Computed values

At the AM05 level, HfNb3Co8Al4 in Pm-3m, #221 shows a net magnetic moment of 0.42 μB per atom.

According to DFT-PBEsol, ordered K0.5Li0.5NbS3 in R3, #146 has a density of 2.813 g/cm³, a mean distance to the nearest neighbour of 2.434 Å, a lattice constant a of 6.118 Å, a lattice constant c of 23.17 Å and a mean distance from the S site to its first shell of neighbours of 2.471 Å.

At the CHGNet 0.3.0 (machine-learned potential) level, Pd2Ni3In2 in C2/m, #12 (strained +4.5% in shear between [100] and [010]) shows an energy relative to the unstrained cell of 3.514 meV/atom and a shear stress of 1.698 GPa.

According to DFT-PBEsol, MgPd5Al4 in P4/mmm has an elastic constant C33 of 168.3 GPa, an elastic constant C44 of 78.71 GPa, a Poisson's ratio (Hill average) of 0.354, a longitudinal speed of sound in a polycrystal of 5.227 km/s, a transverse speed of sound in a polycrystal of 2.487 km/s and an elastic Debye temperature of 342.0 K.

At the DFT (LDA) level, HfZr2PdNi3P4 in Pm, #6 shows a density of states within about 0.4 eV of the Fermi level of 0.346 states/eV per atom.

At the hybrid DFT (HSE06) level, Rb3NbO4 in I-42m, #121 shows a calculated smallest direct gap of 4.766 eV, a shear modulus (Hill average) of 9.34 GPa, a Young's modulus (Hill average) of 25.38 GPa, an elastic constant C11 of 41.14 GPa, an elastic constant C12 of 22.60 GPa and an elastic constant C13 of 25.89 GPa.

According to PET-MAD-S 1.6 (machine-learned potential), Na2LaYS4 in I-4m2 has a volume of 23.9 Å³ per atom.

According to TM, Cs3MoO3Br3 in R3 (remark: doubtful: it includes the strain energy of another functional's geometry) has a formation energy of -1.87 eV per atom.